Simulation summary

SCAN+rVV10 gives C₇H₉NO₂S [P1] (under 1 GPa pressure) (remark: doubtful) a directionally averaged hole effective mass (harmonic mean) of 2.798 m0. GFN1-xTB (tight binding) gives 21H-silicon carbide (+1% (0001) biaxial strain) a directionally averaged hole effective mass (harmonic mean) of 0.854 m0. Measurements on unstrained SiC (α, hexagonal, P63mc) find a hole mass of 1 m_e. LAK predicts that NaSrHfNbO6 [F-43m] (+3% biaxial strain in the (001) plane) (remark: doubtful) has a directionally averaged hole effective mass (harmonic mean) of 1.591 m0. r2SCAN predicts that BeZnSe₂ [Pmc2₁] has a directionally averaged hole effective mass (harmonic mean) of 0.444 m0.